Simulation summary

* fluorinated α-Al$_{2}$O$_{3}$(0001) with 15.3 F/nm², ligand transfer F* + CH3COCl → Cl* + CH3COF, which hands Cl to a top Al atom (originally bonded to 3 O and 3 F), simulation cell with a 1.37 nm² cross-section parallel to the surface: r²SCAN+rVV10 (remark: the saddle covers only part of the step) ZPE correction to E$_{a}$ (from the adsorbed state) -0.04 eV, ZPE(TS) − ZPE(separated reactants) -0.02 eV
* hydroxylated rutile SnO$_{2}$(110) with 4.7 on-top OH and 4.7 bridging OH per square nanometre, reaction OH* + phenol → OPh* + H2O (surface group's replacement), cell cross-section 1.29 nm² parallel to the surface: r²SCAN+rVV10 (remark: sensitive to the slab's thickness) zero-point vibrational contribution to the activation energy out of the adsorbed precursor state -0.09 eV, zero-point correction to E$_{TS}$, with the separated reactants as the zero of energy -0.07 eV, ZPE shift of the initial-state adsorption energy (before reaction) 0.02 eV, ZPE(separated products) − ZPE(separated reactants) -0.12 eV
* (100) surface of Si$_{0.5}$Ge$_{0.5}$ in the 2×1 reconstruction with one F at each end of every dimer, etch step (*Si)SiF3 + *Ge-F → *Si-*Ge + SiF4(g), where the two that stay were already bonded before the step (SiF4 leaving, with a neighbour's F; once the site has reacted with 2 F2), cleaving the 2.33 Å bond of the Si initially bound to F (1.56, 1.58, 1.60 Å) and a second Si (2.33 Å), 1.22 nm² slab cell: r²SCAN+rVV10 (remark: one random arrangement of the alloy) ZPVE correction to the barrier height -0.02 eV
* α-cristobalite SiO$_{2}$(101) at a hydroxyl coverage of 4.9 nm⁻² (one OH per silanol Si), reaction O-In(NMe2)2* + NH3 → O-In(NH2)(NMe2)* + HNMe2 (co-reactant's ligand exchange; following O-H* + In(NMe2)3 → O-In(NMe2)2* + HNMe2; the grafted In is bonded to one O and one OH of the surface), calculated in a cell of 1.63 square nanometers: r²SCAN+rVV10 (remark: the saddle covers only a later part of the step; the starting surface has a lower form) ZPVE correction to ΔE‡ referenced to the adsorbed reactants -0.06 eV, ΔZPE‡ relative to the separated reactants 0.05 eV
* β-ZrF$_{4}$ ($\bar{1}$11) surface, ligand transfer F* + B(CH3)3 → CH3* + BF(CH3)2, which hands CH3 to a top Zr atom (originally bonded to 6 F), simulation cell with a 1.80 nm² cross-section parallel to the surface: r²SCAN+rVV10 ZPE correction to E$_{a}$ (from the adsorbed state) 0.02 eV, ZPE(TS) − ZPE(separated reactants) 0.06 eV, zero-point energy change upon adsorption prior to reaction 0.04 eV, ZPVE correction to ΔE$_{rxn}$ (separated products relative to separated reactants) -0.04 eV
* clean bixbyite In$_{2}$O$_{3}$(111), ligand transfer O* + COF2 → O-COF* + F*, which hands F to a top In atom (originally bonded to 5 O), simulation cell with a 1.78 nm² cross-section parallel to the surface: r²SCAN+rVV10 (remark: the saddle covers only a later part of the step) ZPE correction to E$_{a}$ (from the adsorbed state) -0.01 eV, ZPE(TS) − ZPE(separated reactants) 0.04 eV
* clean GaN(10-10), with one Mg atom in the nearest like top site that isn't bonded to the site, reaction NH3(g) → NH2* + H* (dissociative adsorption; NH2 goes to the Ga atom and H to the N atom) at two bonded surface atoms (bare Ga and bare N), 1.32 nm² cell: r²SCAN+rVV10 (remark: the adsorbed state is at another site) zero-point vibrational contribution to the activation energy out of the adsorbed precursor state -0.15 eV, ZPE shift of the initial-state adsorption energy (before reaction) 0.12 eV
* hydroxylated β-Ga$_{2}$O$_{3}$(010) surface (5.8 terminal OH nm⁻², 5.8 bridging OH nm⁻²), reaction O-H* + GaMe2Cl → O-GaMeCl* + CH4 (first ligand exchange), cell cross-section 1.37 nm² parallel to the surface: r²SCAN+rVV10 zero-point vibrational contribution to the activation energy out of the adsorbed precursor state -0.13 eV, zero-point correction to E$_{TS}$, with the separated reactants as the zero of energy -0.08 eV, ZPE shift of the initial-state adsorption energy (before reaction) 0.05 eV, ZPE(separated products) − ZPE(separated reactants) -0.03 eV
* dimer-reconstructed Si(100)-(2×1) surface with each dimer atom capped by one Cl, etch step (*Si)2(*SiCl)SiCl + Cl(g) → (*Si)2SiCl2 + *SiCl• (Cl• breaking the Si-Si dimer bond; biaxially strained by -2%), simulation cell with a 1.14 nm² cross-section parallel to the surface: r²SCAN+rVV10 (remark: its electronic state is in doubt; the saddle may be that of another motion) zero-point correction to the activation barrier (from an intermediate) -0.01 eV
* H-covered diamond(111) at 1 monolayer (H : top C = 1:1), etch step (*C)3CH + HF(g) → (*C)2CHF + *CH (HF breaking the C-C back bond), computational cell spanning 0.88 nm² in the surface plane: r²SCAN+rVV10 barrier ZPE correction (referenced to the adsorbed initial state) 0.10 eV, ZPE correction to E$_{TS}$ (referenced to the separated reactants) 0.11 eV, zero-point energy term in the adsorption energy of the pre-reaction complex 0.01 eV, ΔZPE of reaction, from isolated reactants to product 0.23 eV
* hydroxylated hexagonal La$_{2}$O$_{3}$(0001) surface with 10.0 OH/nm², reaction O-H* + SiH3(NiPr2) → O-SiH3* + HNiPr2 (first ligand exchange), cell cross-section 1.20 nm² parallel to the surface: r²SCAN+rVV10 zero-point vibrational contribution to the activation energy out of the adsorbed precursor state -0.09 eV, zero-point correction to E$_{TS}$, with the separated reactants as the zero of energy -0.04 eV, ZPE shift of the initial-state adsorption energy (before reaction) 0.05 eV, ZPE(separated products) − ZPE(separated reactants) 0.03 eV
* bare Al(111) surface, reaction Cl* + SiH3* → SiH3Cl (ligand's removal by a reducing agent's fragment; following SiH3Cl → SiH3* + Cl*; the grafted Si is bonded to one Al of the surface), cell cross-section 1.10 nm² parallel to the surface: r²SCAN+rVV10 ΔE$_{ZPE}$ of activation -0.01 eV, ZPE correction to the reaction energy, with separated products as the final state 0.04 eV